Compound, Space group, Case, Theory, Density of states within about 0.4 eV of the Fermi level [states/eV per atom]
RuRh2Ni3Al6, Pmm2, -, revPBE, 0.419
Pd4GeSi, Pmn21, on the lattice of Ni4GeSi, LAK, 0.230